| compound | system | theory | result | measured |
|---|---|---|---|---|
| rutile-type silicon(IV) oxide (100) surface | film thickness 4.2 Å | MS2 | ionization energy 9.14 eV | SiO2 (amorphous): ionisation energy 9.4 eV |
| C15 LaNi2 | - | rev-vdW-DF2 | average DOS within approximately ±0.4 eV of the Fermi level 0.704 states/eV per atom | - |